Relaxed structures from a DFT study of Mg on Zn's site at the S core of the 30° Shockley partial in ZnS (F-43m)

They can include metastable forms and reference structures, such as a clean host or a free molecule. Learned potentials proposed many of the starting structures, and made any amorphous part.

The defect in the dipole's cell (MgS288Zn287, charge -2), relaxed in r2SCAN:
576
Lattice="20.4859 -18.6917 0.9476 19.2474 18.6917 -1.1336 0 0 15.2456" pbc="T T T"
Zn 12.67 9.688 -0.455
Zn 25.908 9.757 -0.53
S 25.896 12.069 -0.49
S 21.558 5.834 -0.375
Zn 17.119 6.583 -0.367
Zn 23.747 6.628 -0.439
S 17.104 8.924 -0.395
S 23.715 8.953 -0.447
Zn 19.306 9.71 -0.394
S 12.691 12.038 -0.446
S 19.314 12.045 -0.368
Zn 14.904 12.809 -0.373
Zn 21.518 12.842 -0.402
S 21.549 15.172 -0.331
Zn 17.17 15.942 -0.282
Zn 12.99 0.313 -0.058
Zn 17.561 -2.726 0.079
Zn 24.204 -2.727 0.091
S 15.388 -3.515 0.154
S 28.762 -3.428 0.186
Zn 28.744 -5.794 0.295
Zn 11.02 -2.73 0.33
S 13.262 -6.645 0.355
Zn 8.852 -5.832 0.547
S 8.828 -3.537 0.614
Zn 31.011 -2.748 0.572
S 35.439 -3.543 0.659
Zn 4.514 -2.713 0.739
Zn 29.243 0.622 0.726
S 37.776 -0.41 0.786
S 4.593 -0.384 0.855
S 31.275 -0.432 0.936
Zn 2.435 0.405 0.925
Zn 35.594 0.378 0.854
S 35.744 2.713 1.013
Zn 4.815 3.512 1.106
Zn 31.442 3.569 1.14
S 31.447 5.885 1.196
S 29.251 2.855 1.333
Zn 7.13 6.601 1.262
S 9.474 2.616 1.414
S 11.587 5.795 1.423
Zn 27.028 6.683 1.36
S 27.012 8.995 1.37
Zn 24.812 12.863 1.426
Zn 11.655 3.429 1.502
Zn 24.911 3.526 1.512
S 18.249 5.826 1.545
S 24.854 5.854 1.463
Zn 13.791 6.567 1.496
Zn 20.444 6.607 1.53
S 13.787 8.918 1.459
S 20.416 8.941 1.51
Zn 15.993 9.693 1.508
Zn 22.614 9.733 1.466
S 16.011 12.034 1.53
S 22.61 12.061 1.497
Zn 18.218 12.823 1.542
S 16.131 2.713 1.606
S 22.738 2.723 1.61
Zn 18.318 3.489 1.623
S 18.263 15.158 1.614
Zn 20.473 15.963 1.585
S 27.358 -0.356 1.701
Zn 9.768 0.257 1.687
S 20.717 -0.398 1.806
Zn 16.32 0.38 1.806
Zn 22.888 0.394 1.773
S 14.167 -0.408 1.869
S 23.072 -15.947 2.047
S 18.686 -3.506 1.992
S 25.366 -3.477 2.014
Zn 20.873 -2.727 1.969
Zn 27.576 -2.675 2.04
Zn 18.696 -15.177 2.08
S 18.766 -12.842 2.14
S 25.381 -12.83 2.127
Zn 20.971 -12.054 2.109
S 20.992 -9.715 2.122
Zn 23.199 -8.937 2.126
S 16.557 -6.618 2.141
S 23.193 -6.596 2.083
Zn 18.746 -5.834 2.083
Zn 25.402 -5.82 2.118
Zn 14.264 -2.728 2.056
Zn 14.399 -12.051 2.225
S 27.626 -9.732 2.198
Zn 16.582 -8.942 2.168
S 29.85 -6.604 2.222
S 12.113 -3.559 2.225
S 14.392 -9.734 2.254
Zn 29.84 -8.966 2.281
Zn 12.15 -5.859 2.265
Zn 9.971 -8.938 2.396
S 9.952 -6.629 2.438
Zn 32.073 -5.87 2.407
S 32.112 -3.527 2.494
Zn 7.783 -2.706 2.545
S 5.575 -3.511 2.634
Zn 34.337 -2.754 2.569
Zn 5.716 0.429 2.746
Zn 38.884 0.394 2.692
S 1.324 -0.391 2.823
S 7.831 -0.408 2.817
S 34.485 -0.414 2.753
Zn 32.309 0.416 2.873
Zn 34.673 3.512 2.929
S 32.475 2.739 3.044
S 5.957 2.762 3.006
Zn 30.341 6.655 3.116
Zn 8.238 3.459 3.181
Zn 28.149 3.583 3.248
S 8.23 5.822 3.187
S 28.138 5.905 3.245
Zn 10.456 6.561 3.312
S 10.459 8.928 3.256
Zn 25.907 9.766 3.284
S 25.899 12.079 3.323
S 12.811 2.695 3.448
S 26.003 2.746 3.425
S 14.925 5.817 3.416
S 21.558 5.836 3.438
Zn 17.125 6.59 3.447
Zn 23.747 6.627 3.374
S 17.107 8.93 3.418
S 23.717 8.955 3.366
Zn 12.672 9.686 3.358
Zn 19.309 9.715 3.418
S 12.696 12.034 3.366
S 19.317 12.05 3.444
Zn 14.908 12.807 3.437
Zn 21.521 12.848 3.411
S 19.448 2.719 3.541
Zn 14.999 3.473 3.504
Zn 21.631 3.505 3.512
S 21.554 15.178 3.481
Zn 17.174 15.941 3.527
Zn 26.193 0.429 3.564
S 10.926 -0.455 3.743
S 17.44 -0.399 3.726
S 24.019 -0.39 3.676
Zn 19.609 0.388 3.7
Zn 13.049 0.368 3.771
S 22.009 -3.497 3.885
Zn 17.562 -2.726 3.889
Zn 24.21 -2.718 3.897
S 19.779 -15.961 3.98
Zn 21.988 -15.166 3.954
S 22.067 -12.826 4.013
Zn 24.285 -12.052 4.029
S 24.308 -9.707 4.037
Zn 19.884 -8.941 4.028
S 19.866 -6.608 3.991
S 26.531 -6.586 4.037
Zn 15.44 -5.837 4.048
Zn 22.066 -5.831 3.981
S 15.389 -3.517 3.963
S 28.754 -3.428 3.998
S 15.479 -12.85 4.122
Zn 17.675 -12.058 4.052
S 17.686 -9.727 4.069
Zn 26.525 -8.939 4.091
Zn 28.743 -5.791 4.106
Zn 11.014 -2.73 4.138
Zn 13.282 -8.958 4.167
S 13.262 -6.647 4.159
S 11.079 -9.721 4.287
Zn 8.86 -5.84 4.362
S 8.838 -3.537 4.439
Zn 30.985 -2.709 4.391
S 35.445 -3.545 4.463
Zn 4.516 -2.699 4.551
S 37.787 -0.411 4.59
Zn 35.612 0.381 4.649
S 4.591 -0.364 4.656
S 31.143 -0.38 4.74
Zn 2.426 0.412 4.735
Zn 9.042 0.316 4.844
S 35.748 2.714 4.823
Zn 4.842 3.52 4.91
Zn 31.428 3.57 4.969
S 31.443 5.885 5.01
S 9.333 2.671 5.098
Zn 7.124 6.607 5.081
S 29.232 2.866 5.156
S 11.566 5.764 5.235
Zn 27.031 6.677 5.153
S 27.013 8.991 5.175
Zn 24.81 12.865 5.241
Zn 11.583 3.378 5.303
Zn 24.916 3.522 5.342
S 24.856 5.85 5.275
Zn 13.772 6.55 5.31
Zn 20.444 6.608 5.343
S 13.779 8.905 5.272
S 20.416 8.941 5.322
Zn 15.985 9.688 5.321
Zn 22.613 9.734 5.277
S 16.007 12.031 5.344
S 22.61 12.061 5.309
S 16.138 2.71 5.427
S 22.742 2.721 5.423
Zn 18.323 3.489 5.438
S 18.249 5.825 5.358
Zn 18.215 12.821 5.354
S 18.26 15.158 5.427
Zn 20.471 15.963 5.396
S 27.228 -0.408 5.506
S 20.728 -0.397 5.613
Zn 16.318 0.375 5.619
Zn 22.905 0.392 5.571
S 14.164 -0.409 5.685
Zn 29.265 0.624 5.712
S 23.091 -15.941 5.849
S 18.688 -3.505 5.802
S 25.346 -3.495 5.828
Zn 20.876 -2.726 5.779
Zn 18.697 -15.175 5.892
S 25.381 -12.825 5.937
Zn 20.97 -12.053 5.921
S 20.99 -9.716 5.934
Zn 23.197 -8.941 5.939
S 23.186 -6.602 5.895
Zn 18.747 -5.834 5.894
Zn 25.394 -5.833 5.931
Zn 14.261 -2.732 5.863
Zn 27.557 -2.715 5.857
S 18.766 -12.841 5.951
Zn 14.396 -12.052 6.037
S 27.625 -9.727 6.008
Zn 16.582 -8.942 5.979
S 16.558 -6.618 5.952
S 29.85 -6.601 6.033
S 12.112 -3.559 6.026
S 14.391 -9.734 6.062
Zn 29.84 -8.963 6.094
Zn 12.153 -5.855 6.068
Zn 9.973 -8.943 6.205
S 9.957 -6.634 6.249
Zn 32.074 -5.869 6.211
S 32.119 -3.526 6.286
S 5.573 -3.508 6.444
Zn 34.348 -2.764 6.374
Zn 7.785 -2.709 6.377
S 34.52 -0.427 6.546
Zn 38.876 0.395 6.506
S 1.319 -0.389 6.632
S 7.805 -0.407 6.624
Zn 5.683 0.41 6.584
Zn 32.354 0.365 6.634
Zn 34.668 3.507 6.737
S 5.929 2.748 6.824
S 32.479 2.709 6.847
Zn 30.346 6.664 6.928
Zn 8.194 3.449 6.965
S 8.221 5.816 6.995
Zn 28.154 3.649 7.074
S 28.132 5.947 7.06
Zn 10.448 6.554 7.123
S 10.456 8.922 7.066
Zn 25.908 9.755 7.093
S 25.896 12.069 7.133
S 12.776 2.669 7.239
S 26.021 2.732 7.243
S 14.915 5.804 7.226
S 21.558 5.834 7.248
Zn 23.747 6.628 7.184
S 17.102 8.922 7.228
S 23.715 8.953 7.176
Zn 12.668 9.686 7.17
Zn 19.304 9.71 7.229
S 12.69 12.036 7.177
Zn 14.903 12.807 7.25
Zn 21.517 12.843 7.223
Zn 14.965 3.457 7.307
Zn 21.631 3.502 7.322
Zn 17.115 6.581 7.257
S 19.313 12.045 7.255
S 21.548 15.173 7.291
Zn 17.167 15.941 7.34
Zn 26.151 0.392 7.423
S 19.45 2.716 7.353
S 10.927 -0.535 7.488
S 17.442 -0.401 7.536
S 23.989 -0.401 7.503
Zn 19.611 0.385 7.507
Zn 12.99 0.329 7.596
S 22.003 -3.502 7.699
Zn 17.561 -2.728 7.7
Zn 24.204 -2.728 7.715
S 19.783 -15.96 7.789
Zn 21.997 -15.166 7.759
S 22.067 -12.826 7.824
Zn 24.284 -12.053 7.844
S 24.309 -9.707 7.85
Zn 19.882 -8.942 7.84
S 19.863 -6.61 7.803
S 26.531 -6.585 7.85
Zn 22.063 -5.835 7.795
S 15.388 -3.517 7.772
S 28.763 -3.426 7.809
S 15.477 -12.854 7.932
Zn 17.673 -12.059 7.863
S 17.683 -9.728 7.881
Zn 26.525 -8.939 7.906
Zn 15.44 -5.836 7.859
Zn 28.744 -5.792 7.919
Zn 13.285 -8.957 7.975
S 13.263 -6.648 7.964
Zn 11.029 -2.731 7.988
S 11.082 -9.715 8.098
Zn 8.857 -5.851 8.175
Zn 31.011 -2.747 8.196
S 8.843 -3.554 8.252
S 35.438 -3.544 8.281
Zn 29.243 0.621 8.349
Zn 4.51 -2.708 8.368
S 37.771 -0.41 8.403
S 4.569 -0.376 8.479
Zn 35.59 0.379 8.475
S 31.275 -0.432 8.559
Zn 9.15 0.308 8.606
Zn 2.411 0.412 8.55
S 35.742 2.714 8.634
Zn 4.833 3.515 8.733
Zn 31.441 3.568 8.763
S 31.446 5.883 8.819
S 9.334 2.674 8.86
Zn 7.124 6.6 8.896
S 29.251 2.855 8.956
S 11.564 5.763 9.044
Zn 27.027 6.678 8.983
S 27.01 8.989 8.992
Zn 11.578 3.378 9.1
Zn 24.911 3.523 9.136
S 24.853 5.851 9.086
Zn 13.769 6.547 9.121
S 13.777 8.902 9.081
S 20.413 8.938 9.132
Zn 15.983 9.684 9.132
Zn 22.611 9.731 9.089
S 22.608 12.057 9.12
Zn 24.81 12.861 9.05
S 16.131 2.706 9.227
S 22.738 2.721 9.234
Zn 18.316 3.485 9.246
S 18.245 5.822 9.168
Zn 20.44 6.604 9.153
S 16.006 12.027 9.153
Zn 18.212 12.818 9.165
S 18.256 15.154 9.235
Zn 20.466 15.959 9.206
S 27.358 -0.356 9.324
S 20.717 -0.4 9.428
Zn 16.314 0.372 9.429
Zn 22.888 0.393 9.396
S 14.166 -0.416 9.495
S 18.684 -3.507 9.614
S 25.366 -3.478 9.638
Zn 20.872 -2.728 9.592
S 23.083 -15.942 9.662
Zn 18.693 -15.175 9.699
Zn 20.97 -12.051 9.732
S 20.991 -9.714 9.745
S 23.192 -6.596 9.707
Zn 18.744 -5.835 9.706
Zn 25.402 -5.821 9.744
Zn 14.26 -2.735 9.677
Zn 27.576 -2.675 9.664
S 18.765 -12.84 9.762
S 25.378 -12.829 9.751
Zn 14.398 -12.052 9.847
S 27.625 -9.733 9.821
Zn 16.581 -8.942 9.791
Zn 23.199 -8.937 9.752
S 16.555 -6.619 9.764
S 29.849 -6.606 9.845
S 14.39 -9.734 9.874
Zn 29.839 -8.968 9.907
Zn 12.156 -5.88 9.883
S 12.125 -3.59 9.85
Zn 9.972 -8.951 10.019
Zn 32.072 -5.872 10.03
S 9.956 -6.645 10.061
S 32.111 -3.529 10.117
Zn 34.337 -2.755 10.192
Zn 7.791 -2.708 10.18
S 5.575 -3.515 10.254
Zn 38.87 0.395 10.313
S 1.306 -0.394 10.441
S 7.827 -0.404 10.354
S 34.485 -0.415 10.376
Zn 5.701 0.399 10.39
Zn 32.309 0.416 10.496
S 5.933 2.741 10.635
Zn 34.672 3.513 10.552
S 32.474 2.739 10.667
Zn 30.34 6.65 10.74
Zn 8.209 3.432 10.751
S 8.223 5.805 10.806
Zn 28.149 3.58 10.871
S 28.137 5.902 10.868
Zn 10.448 6.547 10.935
S 10.455 8.917 10.878
Zn 25.902 9.757 10.906
S 25.892 12.067 10.945
S 12.785 2.665 11.033
S 26.003 2.744 11.049
S 14.915 5.803 11.036
Zn 23.744 6.623 10.997
S 17.1 8.921 11.04
S 23.713 8.949 10.988
Zn 12.668 9.679 10.981
Zn 19.302 9.708 11.04
S 12.693 12.029 10.988
Zn 21.514 12.839 11.033
Zn 14.969 3.454 11.111
Zn 21.629 3.502 11.134
S 21.555 5.832 11.06
Zn 17.114 6.58 11.068
S 19.31 12.042 11.066
Zn 14.905 12.804 11.059
S 21.541 15.168 11.101
Zn 26.193 0.428 11.187
S 19.447 2.716 11.163
Zn 17.172 15.939 11.151
S 10.93 -0.555 11.33
S 17.44 -0.401 11.348
S 24.018 -0.391 11.299
Zn 19.607 0.386 11.322
Zn 12.983 0.325 11.393
S 22.007 -3.498 11.509
Zn 17.56 -2.728 11.513
Zn 24.208 -2.719 11.52
S 19.774 -15.96 11.597
Zn 21.984 -15.165 11.566
S 22.066 -12.825 11.635
S 19.864 -6.609 11.615
Zn 22.064 -5.832 11.605
S 15.389 -3.521 11.587
S 28.753 -3.43 11.622
S 15.477 -12.849 11.745
Zn 17.674 -12.057 11.675
Zn 24.286 -12.055 11.658
S 17.684 -9.726 11.693
S 24.309 -9.709 11.661
Zn 19.882 -8.941 11.652
Zn 26.527 -8.946 11.72
S 26.531 -6.591 11.662
Zn 15.437 -5.839 11.672
Zn 28.742 -5.793 11.729
Zn 13.281 -8.966 11.791
S 13.262 -6.657 11.785
Zn 11.025 -2.752 11.787
S 11.079 -9.726 11.912
Zn 8.854 -5.854 11.982
Zn 30.985 -2.71 12.014
S 8.838 -3.562 12.056
S 35.443 -3.548 12.086
Zn 4.506 -2.718 12.173
S 37.785 -0.413 12.216
S 4.554 -0.39 12.266
Zn 35.611 0.381 12.273
S 31.143 -0.381 12.364
Zn 9.099 0.266 12.388
Zn 2.406 0.409 12.354
S 35.747 2.714 12.445
Zn 4.815 3.507 12.532
S 9.376 2.633 12.612
Zn 31.428 3.569 12.593
S 31.443 5.884 12.636
Zn 7.136 6.58 12.719
S 29.232 2.865 12.78
Zn 27.029 6.674 12.776
S 27.01 8.987 12.798
Zn 11.594 3.367 12.896
S 11.568 5.758 12.856
S 24.855 5.848 12.898
Zn 13.77 6.547 12.932
S 13.779 8.903 12.894
S 20.413 8.937 12.943
Zn 15.984 9.686 12.944
Zn 22.61 9.73 12.899
S 22.606 12.055 12.93
Zn 24.807 12.861 12.862
S 16.129 2.708 13.038
S 22.741 2.72 13.046
Zn 24.915 3.52 12.965
S 18.246 5.823 12.978
Zn 20.44 6.605 12.964
S 16.006 12.029 12.966
Zn 18.213 12.819 12.977
Zn 20.47 15.96 13.019
S 27.228 -0.409 13.129
Zn 18.314 3.486 13.056
S 18.258 15.156 13.05
S 20.727 -0.397 13.237
Zn 16.316 0.376 13.24
Zn 22.904 0.392 13.194
S 14.169 -0.415 13.3
Zn 29.265 0.623 13.335
S 18.686 -3.505 13.427
Zn 20.875 -2.726 13.402
S 23.066 -15.945 13.465
Zn 18.697 -15.176 13.514
Zn 20.971 -12.055 13.545
S 23.185 -6.603 13.518
Zn 18.745 -5.833 13.518
S 25.346 -3.497 13.45
Zn 14.26 -2.733 13.487
Zn 27.557 -2.716 13.48
S 18.765 -12.842 13.574
S 25.382 -12.835 13.562
S 20.989 -9.717 13.557
S 27.627 -9.745 13.634
Zn 16.581 -8.942 13.603
Zn 23.196 -8.943 13.562
S 16.555 -6.618 13.577
Zn 25.394 -5.835 13.553
Zn 14.396 -12.053 13.662
S 14.39 -9.734 13.69
Zn 29.838 -8.969 13.717
S 29.849 -6.606 13.655
Zn 12.152 -5.877 13.698
S 12.122 -3.585 13.665
Zn 9.97 -8.946 13.83
Zn 32.073 -5.871 13.833
S 9.951 -6.64 13.875
S 32.119 -3.527 13.908
Zn 34.348 -2.765 13.997
Zn 7.771 -2.668 13.962
S 5.566 -3.519 14.064
Zn 38.878 0.392 14.133
S 7.833 -0.409 14.159
S 34.521 -0.428 14.17
Zn 5.718 0.349 14.167
S 1.319 -0.393 14.261
Zn 32.356 0.364 14.258
S 5.85 2.698 14.441
Zn 34.67 3.506 14.361
S 32.481 2.709 14.471
Mg 8.231 3.277 14.638
S 8.238 5.789 14.634
Zn 30.345 6.666 14.553
Zn 28.154 3.65 14.698
S 28.132 5.948 14.684
Zn 10.45 6.557 14.741
S 10.459 8.924 14.689
S 14.92 5.805 14.847
S 12.78 2.67 14.857
S 26.021 2.733 14.866
Zn 14.966 3.456 14.922
Zn 21.627 3.502 14.944
Zn 26.151 0.392 15.046
S 19.446 2.717 14.973
S 23.989 -0.4 15.126
Zn 19.611 0.387 15.13
S 10.904 -0.512 15.156
S 17.442 -0.398 15.16
S 22.003 -3.502 15.322
S 19.779 -15.962 15.413
Zn 21.993 -15.17 15.384
S 22.067 -12.829 15.447
S 19.863 -6.611 15.426
Zn 22.063 -5.835 15.417
Zn 17.673 -12.06 15.486
Zn 24.286 -12.057 15.465
S 17.684 -9.729 15.504
S 24.309 -9.709 15.472
Zn 19.882 -8.943 15.463
Zn 26.527 -8.944 15.525
S 26.532 -6.589 15.471
Zn 15.439 -5.834 15.484
S 15.477 -12.855 15.556
Zn 13.284 -8.956 15.604
S 11.081 -9.712 15.724
